At the r²SCAN level, SrGaSn3 intermetallic [C2/m, No. 12] shows an elastic stiffness C44 of 9.0 GPa, an elastic stiffness C55 of 15.9 GPa, an elastic stiffness C66 of 12.4 GPa, an elastic stiffness C15 of -1.6 GPa, an elastic stiffness C25 of 2.8 GPa and an elastic stiffness C35 of -4.9 GPa. At the r²SCAN+rVV10 level, Ba12P6N [R-3, No. 148] shows an average QTAIM atomic volume of Ba of 33.7 Å^3, an average QTAIM atomic volume of P of 46.7 Å^3 and an average QTAIM atomic volume of N of 24.1 Å^3. According to r²SCAN, FePt12Cu3 intermetallic [P4/mmm, No. 123] has an E_f of -0.18 eV per atom. At the r²SCAN level, the calcium rhodium platinum boride CaRhPt2B [P4/mmm, No. 123] shows a perceptual lightness L* of 83, a CIELAB a* of -3, a b* of 1 and a CIELAB chroma C* of 4. At the r²SCAN level, Mg2Rh4GaSi [P4/mmm] shows a reflectance at 450 nm of 50 %, a reflectance at 550 nm of 49 %, a reflectance at 633 nm of 52 % and a reflectance at 650 nm of 52 %. At the r²SCAN level, the silver ruthenium fluoride Ag3RuF6 [P21/c, No. 14] shows a first-neighbor distance r(Ru–F) of 1.98 angstrom and a first-neighbor distance r(Ag–F) of 2.41 angstrom. At the r²SCAN level, KGeH3 [P21/m] shows a magnitude of the Ge quadrupole coupling constant of 69.0 MHz and a Ge NQR frequency ν_NQR (highest line) of 11.5 MHz. At the HSE06 level, the magnesium tin selenide MgSn4Se5 [R-3m, No. 166] shows a calculated band gap of 0.00 eV. According to r²SCAN, SrZn3Al2 intermetallic [P6/mmm, No. 191] has an optical dielectric constant (real part, 633 nm) of -14 and an ε_2 at 633 nm of 28. At the r²SCAN level, LiYOSe [P4/nmm, No. 129] shows a first-neighbor distance r(Y–O) of 2.24 angstrom and a first-neighbor distance r(Li–Se) of 2.52 angstrom. At the r²SCAN level, ZrNi4Ag intermetallic [F-43m, No. 216] shows an optical dielectric constant (real part, 633 nm) of -12 and an ε_2 at 633 nm of 22. At the r²SCAN+rVV10 level, the potassium chromium sulfide K4CrS4 [P42/nmc, No. 137] shows an average QTAIM atomic volume of K of 22.4 Å^3, an average QTAIM atomic volume of Cr of 10.2 Å^3 and an average QTAIM atomic volume of S of 38.5 Å^3. According to r²SCAN+rVV10, the francium protactinium telluride Fr2PaTe3 [C2/m, No. 12] has a first-neighbor distance r(Pa–Te) of 3.13 angstrom and a first-neighbor distance r(Fr–Te) of 3.65 angstrom. At the r²SCAN shifted to the HSE06 gap level, LaIrSbO6 [P312, No. 149] shows a calculated absorption edge offset above E_g of 0.08 eV, an optical absorption edge at 10 μm⁻¹ (direct transitions only) of 1.81 eV and a theoretical maximum power conversion efficiency of a 0.5 μm thick solar cell from direct absorption of 20.1 %. At the r²SCAN shifted to the HSE06 gap+SOC level, the potassium bismuth scandium telluride K2BiScTe4 [P2/m, No. 10] shows a long-wavelength limit of the optical refractive index n_∞ of 3.10, an ε_inf of 9.61, an optical constant n at 589 nm of 4.03, a birefringence Δn at long wavelengths of 0.533, a refractive-index anisotropy at 589 nm of 1.633 and an optical absorption edge at 1 μm⁻¹ (direct transitions only) of 1.50 eV. At the r²SCAN+rVV10 level, SrCaZnSbAs [Cmc21, No. 36] shows an energy above hull (E_hull) of 55 meV per atom, a crystal binding energy relative to isolated atoms of 3.38 eV per atom, a mass density of 4.62 g/cc and a formation enthalpy with spin-orbit coupling of -1.045 eV per atom. According to r²SCAN+SOC, the potassium zirconium titanium oxide K2ZrTiO5 [Cmc21, No. 36] has a valence-band spin splitting Δ_v of 7 meV and a conduction-band spin splitting of 6 meV. At the r²SCAN level, Co3P2 [P-4m2] shows an ε_2 at 0.5 eV excluding the intraband (Drude) term of 52, an ε_2 at 0.75 eV excluding the intraband (Drude) term of 25, an ε_2 at 1 eV excluding the intraband (Drude) term of 21, an ε_2 at 1.25 eV excluding the intraband (Drude) term of 19, an ε_2 at 1.5 eV excluding the intraband (Drude) term of 25 and an ε_2 at 2 eV excluding the intraband (Drude) term of 27. At the r²SCAN+SOC level, Na2LaYTe4 [P2/m] shows a depth of the split-off band below the valence-band maximum of 0.84 eV, a valence-band spin splitting Δ_v of 0.00 meV, a valence-band spin-splitting strength α_v of 0.00 eV Å, a conduction-band spin splitting of 0.00 meV and a conduction-band spin-splitting coefficient α of 0.00 eV Å. At the r²SCAN+U level, CsCoCrF6 [C2/m] shows a CBM effective mass of 2.40 m_e. At the r²SCAN+U level, LiMn2(PO4)3 [P-1, No. 2] shows a 3d orbital population per Mn atom (occupied states) of 4.7, a barycentre of the filled part of the Mn 3d band referenced to the valence band edge E_v of -4.17 eV, a 3p orbital population per P atom (occupied states) of 1.0, a barycentre of the filled part of the P 3p band referenced to the valence band edge E_v of -5.13 eV, a 2p orbital population per O atom (occupied states) of 5.0 and a barycentre of the filled part of the O 2p band referenced to the valence band edge E_v of -2.90 eV. According to r²SCAN, the zirconium rhodium silicide ZrRhSi3 [Cmmm, No. 65] has an ε_2 at 0.5 eV excluding the intraband (Drude) term of 45, an ε_2 at 0.75 eV excluding the intraband (Drude) term of 32, an ε_2 at 1 eV excluding the intraband (Drude) term of 28, an ε_2 at 1.25 eV excluding the intraband (Drude) term of 22, an ε_2 at 1.5 eV excluding the intraband (Drude) term of 20 and an ε_2 at 2 eV excluding the intraband (Drude) term of 19. At the r²SCAN level, Rb2CdSiTe4 [I-42m, No. 121] shows a r2SCAN-calculated gap in the absence of spin-orbit effects of 1.46 eV. At the r²SCAN level, Ni2Pd3Cu intermetallic [P4/mmm, No. 123] shows a magnetic moment per atom of 0.43 μB/atom. At the r²SCAN level, Y2Pt9Bi intermetallic [P4/mmm, No. 123] shows a volume of 17.3 Å^3/atom. At the r²SCAN level, Y5Cu4Al intermetallic [P4/mmm, No. 123] shows an elastic stiffness C11 of 116 GPa, an elastic stiffness C12 of 49.3 GPa, an elastic stiffness C13 of 52.1 GPa, an elastic stiffness C33 of 112 GPa, an elastic stiffness C44 of 39.5 GPa and an elastic stiffness C66 of 43.9 GPa. At the r²SCAN+rVV10 level, the rubidium neptunium bromide RbNpBr6 [C2/m, No. 12] shows an average QTAIM atomic volume of Rb of 30.6 Å^3, an average QTAIM atomic volume of Np of 18.2 Å^3 and an average QTAIM atomic volume of Br of 39.7 Å^3. According to r²SCAN+U, the calcium nickel palladium oxide CaNiPd3O8 [R-3m, No. 166] has an average QTAIM atomic volume of Ca of 12.9 Å^3, an average QTAIM atomic volume of Ni of 9.3 Å^3, an average QTAIM atomic volume of Pd of 11.2 Å^3 and an average QTAIM atomic volume of O of 14.2 Å^3. According to r²SCAN+U, the calcium manganese tantalum oxide Ca2MnTaO6 [P21/m, No. 11] has a bulk elastic modulus of 159 GPa. According to r²SCAN+rVV10, C7H7IO2 [P21, No. 4] has a rate of change of the band gap with pressure of -84.3 meV/GPa, a calculated volume deformation potential of the band gap a_V of 0.82 eV, a calculated direct-gap volume deformation potential a_V of 0.66 eV and a bulk modulus of elasticity of 9.7 GPa. At the r²SCAN+SOC level, Co5Ir intermetallic [C2/m, No. 12] shows a magnetocrystalline anisotropy energy per unit volume of 3.23 MJ/m³, a magnetic anisotropy energy (MAE) of 0.28 meV per magnetic atom, an anisotropy field of 4.5 T, a magnetic hardness parameter of 1.13, a theoretical (BH)_max of 636 kJ/m³ and a spin-only saturation magnetization μ₀M_s of 1.79 T. According to r²SCAN+rVV10, Sc4GeTe4 [C2/m] has a first-neighbor distance r(Sc–Ge) of 2.75 angstrom and a first-neighbor distance r(Sc–Te) of 2.88 angstrom.